Calculated properties

C (Fd-3m), (Si<sub>C</sub> + B<sub>C</sub>) complex, lowest-energy structure taken separately for each charge by DD-r2SCAN => relaxation volume (charge 0) 10.3 Å³, slope of the formation energy with tensile biaxial strain in the (001) plane (charge 0) -539 meV/%, slope of the formation energy with tensile strain under uniaxial stress along [110] (charge 0, minimum over orientations) -305 meV/%, slope of the formation energy with tensile strain under uniaxial stress along [110] (charge 0, maximum over orientations) -229 meV/%
monoclinic (P21/c) HfO2 with Ce on 12.5% of the cation sites, clamped to the polar phase's (111) plane at +2% biaxial strain, in its own lowest orientation, one quasi-random Hf28Ce4O64 cell by r2SCAN+rVV10 => effective coordination number of Ce 6.6, mean bond length of Ce 2.251 Å, effective coordination number of Hf 6.7, mean bond length of Hf 2.131 Å, effective coordination number of O 3.3, mean bond length of O 2.139 Å
rutile SnO2 (P42/mnm), Ga on Sn's site, in its lowest form at each charge by r2SCAN (remark: not checked against measurements) => lowest principal value of the elastic dipole (positive if it expands the crystal) (charge -1, Fermi level at the valence band top) -8.1 eV, middle principal value of the elastic dipole (positive if it expands the crystal) (charge -1, Fermi level at the valence band top) -5.4 eV, highest principal value of the elastic dipole (positive if it expands the crystal) (charge -1, Fermi level at the valence band top) -3.8 eV
gas-phase reaction Ti(NEtMe)4 → Ti(NHMe)(NEtMe)3 + C2H4 by ωB97M-V//PBE0-D3(BJ) (remark: not checked against measurements) => reaction enthalpy at 298 K 80.5 kJ/mol, Gibbs energy of reaction at 298 K and 1 bar 31 kJ/mol, Gibbs energy of reaction at 500 K and 1 bar -4 kJ/mol, Gibbs energy of reaction at 700 K and 1 bar -40 kJ/mol
N in place of one Si atom in the top plane of the Si-terminated ZrSi2(021) surface, axes c < a < b, N relaxes off the site by rev-vdW-DF2 => height of N above the clean surface's top atoms 0.18 Å, displacement of N from the lattice site 2.12 Å, distance from N to the nearest Si 1.76 Å, distance from N to the nearest Zr 2.10 Å, Bader charge of N -1.73 e, largest displacement of a host atom 0.21 Å
initially bare α-Al2O3(0001), after adsorbing 5.1 HBr per nm², reaction HBr(g) → HBr(surface, split or whole), 1.37 nm² cell by r2SCAN+rVV10 (remark: not checked against measurements) => mean reaction energy (from zero up to this coverage) -2.11 eV, mean reaction energy (from 2.9 per nm² up to this coverage) -1.99 eV
AlSb (F-43m), Be on Al's site, charge -1 by r2SCAN => on-site force constant of Be (in any direction) 5.7 eV/Å²
monoclinic HfO2(010) between TiN(001) electrodes with 3.7 more O per nm², Ti on Hf's site (3.2 Å into the monoclinic HfO2(010) from the electrode's outer plane; nearest its centre are Ti at 0.0 Å, O at 1.8 Å and O at 1.9 Å) in a stack by PBEsol on r2SCAN geometries (remark: atoms' shifts narrowly missed their lab check; one small model of the interface) => initial-state O 1s binding-energy shift caused by the defect (one atom 3.5 Å from the defect's centre) -0.04 eV, initial-state Ti 2p binding-energy shift caused by the defect (one atom 3.6 Å from the defect's centre) 0.04 eV, initial-state O 1s binding-energy shift caused by the defect (mean over 2 atoms 3.6 Å from the defect's centre) 0.03 eV
decomposition of chemisorbed or physisorbed CH<sub>3</sub>CHC to surface-bound CH<sub>2</sub>CHC and H on N/Ti-terminated TiN(100) by optB88-vdW//rev-vdW-DF2 (remark: not checked against measurements) => reaction energy (each species adsorbed separately) 0.84 eV
non-crystalline In–Ga–Zn oxide with [In]:[Ga]:[Zn] = 1:4:1, nearest metal to an H on metal at an O vacancy holding two H (charge 0) by r2SCAN (remark: such values missed their lab check; a learned potential made the glass) => size of the quadrupole coupling C_Q of ⁷¹Ga (mean over 4 sites where that is Ga) 22.7 MHz, size of the quadrupole coupling C_Q of ⁷¹Ga (lowest of 4 sites where that is Ga) 18.2 MHz, size of the quadrupole coupling C_Q of ⁷¹Ga (highest of 4 sites where that is Ga) 28.6 MHz, scatter (1σ) of the size of the quadrupole coupling C_Q of ⁷¹Ga (over 4 sites where that is Ga) 4.7 MHz
a free-standing (101) film of 8 cation layers cut from polar orthorhombic (Pca21) Hf0.5Zr0.5O2, polar axis c, Hf and Zr in alternate planes, with 2 × (F⁻ added on the positive face and O replaced by F on the negative face) per 37 Å² cell by HSE06 on r2SCAN+rVV10 geometries (remark: not checked against measurements; it may have no barrier to the lower form; only metastable; the k-mesh can miss a band edge) => ionisation energy (polarization's positive face) 6.54 eV, ionisation energy (polarization's negative face) 7.75 eV, electron affinity (polarization's positive face) 1.78 eV, electron affinity (polarization's negative face) 2.99 eV, calculated band gap (counting any surface states) 4.76 eV
amorphous HfO<sub>2</sub> surface with an OH density of 6.7 nm⁻², HfI4 adsorbed, 1.19 nm² slab cell, gas phase at 10 Pa by transition-state theory on HSE06-D3(BJ)//r2SCAN+rVV10 (remark: not checked against measurements; one patch of a glass that a learned potential made) => log10 of the equilibrium fractional coverage by the intact molecule, ignoring reactions (250 °C) 0.0